Simulation summary

When Te3Tm (Cmcm) is calculated with optB86b-vdW, the formation energy is -0.89 eV per atom.
We ran HSE06 on BiHgTe3Tl (Cmcm) and found that its theoretical band gap is 1.01 eV.
We ran PBE on ordered K1.5Li0.5PtO3 (C2/m) (spin-unpolarized) and found that its volume is 13.1 Å³ per atom.
When Al2Ca5S8 (P-4) is calculated with r2SCAN, the formation energy is -1.99 eV per atom.
When AuCrF5 (C2/c) is calculated with r2SCAN+U, the magnetic moment is 0.00 μB per atom.
We ran r2SCAN on CuSiO2F2 (Cmcm) and found that its magnetic moment is 0.00 μB per atom.
We ran PBE0 on Cl6Co2Pd (P-3m1) and found that its band gap by PBE0 is 3.05 eV.
When CoNa3O4 (P-1) is calculated with r2SCAN, the density is 3.68 g/cm³, the energy above competing phases is 37 meV/atom and the cohesive energy is 3.79 eV/atom.
We ran r2SCAN+rVV10 on CaCl6Cs2Mg (Fm-3m) and found that its density is 3.22 g/cm³, its energy above competing phases is -2 meV/atom and its cohesive energy is 3.87 eV/atom.
When Cl2Hg2Te (P21/m) is calculated with HSE06, the theoretical least direct gap is 2.69 eV.
When Li2MnS2 (Ibam) is calculated with r2SCAN, the formation energy is -1.29 eV per atom.
When Cl6Mn2Ni (Pnnm) is calculated with r2SCAN+U, the volume is 21.6 Å³ per atom.